DFT results

According to ωB97X-D3(BJ), the gas-phase ligand exchange Ru(C2H5)Cp(CO)2 + Al(CH3)2Cl → RuCpCl(CO)2 + Al(C2H5)(CH3)2 has an entropy change of the reaction at 298 K and 1 bar of 13.8 J/(mol K) and a ZPE contribution to the enthalpy of reaction of -5.0 kJ mol⁻¹.

According to ωB97X-D3(BJ), the ligand redistribution RuF5(g) + AlH3(g) → RuHF4(g) + AlH2F(g) has an entropy change of the reaction at 298 K and 1 bar of 15.9 J/(mol K) and a ZPE contribution to the enthalpy of reaction of 5.3 kJ mol⁻¹.

At the ωB97X-D3(BJ) level, the gas-phase reaction MoO2Br2 + Si(NH2)3 → MoO2Br + SiBr(NH2)3 (second reactant: a molecular model of a K centre, which is a threefold Si with an unpaired electron; surface modeled: silicon nitride) (remark: the pair has a much lower bound form, so the molecule may stay on the site instead) shows an entropy change of the reaction at 298 K and 1 bar of 7.7 J/(mol K) and a ZPE contribution to the enthalpy of reaction of 2.9 kJ mol⁻¹.

At the ωB97X-D3(BJ) level, the reaction of GeH4 with N2H4 to form GeH3NHNH2 and H2 in the gas phase shows an entropy change of the reaction at 298 K and 1 bar of -13.5 J/(mol K) and a ZPE contribution to the enthalpy of reaction of -17.5 kJ mol⁻¹.

According to ωB97X-D3(BJ), the ligand redistribution MoF6(g) + SiH(CH3)3(g) → MoHF5(g) + SiF(CH3)3(g) has an entropy change of the reaction at 298 K and 1 bar of 23.4 J/(mol K) and a ZPE contribution to the enthalpy of reaction of 2.2 kJ mol⁻¹.

At the ωB97X-D3(BJ) level, the gas-phase ligand exchange PtF6 + BH3 → PtHF5 + BH2F (remark: a species has a lower, rearranged form) shows an entropy change of the reaction at 298 K and 1 bar of 54.6 J/(mol K) and a ZPE contribution to the enthalpy of reaction of 2.7 kJ mol⁻¹.

According to ωB97X-D3(BJ), the gas-phase reaction HF + cyclo[CH2SiH2CH2SiH2] → CH3SiH2CH2SiH2F (second reactant: a molecular model of a carbosilane ring of two Si; surface modeled: a low-k organosilicate) has an entropy change of the reaction at 298 K and 1 bar of -106.3 J/(mol K) and a ZPE contribution to the enthalpy of reaction of 12.3 kJ mol⁻¹.

According to ωB97X-D3(BJ), the vapor-phase oxidative addition (OA) step Ir(CH2CHCH2)(CO)3 + Si2H6 → Ir(CH2CHCH2)(SiH3)2(CO)3 has an entropy change of the reaction at 298 K and 1 bar of -155.5 J/(mol K) and a ZPE contribution to the enthalpy of reaction of 8.1 kJ mol⁻¹.

According to ωB97X-D3(BJ), the gas-phase reaction Zr(N(CH3)2)4 + cyclo[NHSiH2NHSiH2] → Zr(NHSiH2NHSiH2N(CH3)2)(N(CH3)2)3 (second reactant: a molecular model of a silazane ring of two Si; surface modeled: silicon nitride) (remark: the new group bends back onto the metal, which a surface may not allow; a structure keeps a stray imaginary mode) has an entropy change of the reaction at 298 K and 1 bar of -206.3 J/(mol K) and a ZPE contribution to the enthalpy of reaction of 13.3 kJ mol⁻¹.

At the ωB97X-D3(BJ) level, the ligand redistribution RhF6(g) + SiH2Cl2(g) → RhHF5(g) + SiHCl2F(g) (remark: a species has a lower, rearranged form) shows an entropy change of the reaction at 298 K and 1 bar of 45.9 J/(mol K) and a ZPE contribution to the enthalpy of reaction of -2.3 kJ mol⁻¹.

According to ωB97X-D3(BJ), the ligand redistribution HfF4(g) + Si2H6(g) → HfHF3(g) + SiH3SiH2F(g) has an entropy change of the reaction at 298 K and 1 bar of 27.1 J/(mol K) and a ZPE contribution to the enthalpy of reaction of -0.9 kJ mol⁻¹.

According to ωB97X-D3(BJ), MoOCl4 + SiH3N(CH3)2 → MoO(N(CH3)2)Cl3 + SiH3Cl (ligand exchange, gas phase) has an entropy change of the reaction at 298 K and 1 bar of -1.2 J/(mol K) and a ZPE contribution to the enthalpy of reaction of -0.1 kJ mol⁻¹.

At the ωB97X-D3(BJ) level, the gas-phase ligand exchange GaF3 + SiH2Cl2 → GaHF2 + SiHCl2F shows an entropy change of the reaction at 298 K and 1 bar of 9.8 J/(mol K) and a ZPE contribution to the enthalpy of reaction of -1.6 kJ mol⁻¹.

According to ωB97X-D3(BJ), the ligand redistribution SiCl(CH3)3(g) + Si2H6(g) → SiH(CH3)3(g) + SiH3SiH2Cl(g) has an entropy change of the reaction at 298 K and 1 bar of 16.6 J/(mol K) and a ZPE contribution to the enthalpy of reaction of 2.3 kJ mol⁻¹.

At the ωB97X-D3(BJ) level, the gas-phase reaction MoOF4 + Si(OSiH3)3 → MoOF3 + SiF(OSiH3)3 (second reactant: a molecular model of an E′ centre, which is a threefold Si with an unpaired electron; surface modeled: silica) shows an entropy change of the reaction at 298 K and 1 bar of 7.8 J/(mol K) and a ZPE contribution to the enthalpy of reaction of 1.6 kJ mol⁻¹.

At the ωB97X-D3(BJ) level, the gas-phase oxygen transfer Ir(MeCp) + N2O → IrO(MeCp) + N2 shows an entropy change of the reaction at 298 K and 1 bar of -24.5 J/(mol K) and a ZPE contribution to the enthalpy of reaction of 0.1 kJ mol⁻¹.

At the ωB97X-D3(BJ) level, the gas-phase reaction MoOF4 + cyclo[OSiH2OSiH2OSiH2] → MoO(OSiH2OSiH2OSiH2F)F3 (second reactant: a molecular model of a siloxane ring of three Si; surface modeled: silica) (remark: the new group bends back onto the metal, which a surface may not allow) shows an entropy change of the reaction at 298 K and 1 bar of -152.9 J/(mol K) and a ZPE contribution to the enthalpy of reaction of 3.6 kJ mol⁻¹.

At the ωB97X-D3(BJ) level, the abstraction NbBr5(g) + SiCl3(g) → NbBr4(g) + SiBrCl3(g) shows an entropy change of the reaction at 298 K and 1 bar of 5.7 J/(mol K) and a ZPE contribution to the enthalpy of reaction of 1.8 kJ mol⁻¹.

At the ωB97X-D3(BJ) level, the gas-phase abstraction Zn(C2H5)2 + CH3 → Zn(CH3CH)(C2H5) + CH4 shows an entropy change of the reaction at 298 K and 1 bar of 7.8 J/(mol K) and a ZPE contribution to the enthalpy of reaction of 4.9 kJ mol⁻¹.

According to ωB97X-D3(BJ), the reaction of MoOCl4 with Si2Cl6 to form MoO(SiCl3)Cl3 and SiCl4 in the gas phase has an entropy change of the reaction at 298 K and 1 bar of -2.1 J/(mol K) and a ZPE contribution to the enthalpy of reaction of 0.7 kJ mol⁻¹.

According to ωB97X-D3(BJ), the gas-phase protolysis Ru(C2H5)Cp(CO)2 + CH3OH → Ru(CH3O)Cp(CO)2 + C2H6 has an entropy change of the reaction at 298 K and 1 bar of -15.3 J/(mol K) and a ZPE contribution to the enthalpy of reaction of -2.7 kJ mol⁻¹.

At the ωB97X-D3(BJ) level, the gas-phase oxidative addition of SiH4 to Ru(tmm)(CO)2 to give RuH(SiH3)(tmm)(CO)2 (tmm: trimethylenemethane) (remark: a species has a lower, rearranged form; the bond is only partly broken in the product) shows an entropy change of the reaction at 298 K and 1 bar of -143.6 J/(mol K) and a ZPE contribution to the enthalpy of reaction of 9.5 kJ mol⁻¹.

At the ωB97X-D3(BJ) level, the abstraction MoO2F2(g) + CH3(g) → MoO2F(g) + CH3F(g) shows an entropy change of the reaction at 298 K and 1 bar of 21.5 J/(mol K) and a ZPE contribution to the enthalpy of reaction of 16.8 kJ mol⁻¹.

At the ωB97X-D3(BJ) level, the reaction of Rh(CH2CHCH2)(CO)2 with Si2H6 to form Rh(SiH3)(CO)2 and SiH3CH2CHCH2 in the gas phase shows an entropy change of the reaction at 298 K and 1 bar of 40.6 J/(mol K) and a ZPE contribution to the enthalpy of reaction of -0.1 kJ mol⁻¹.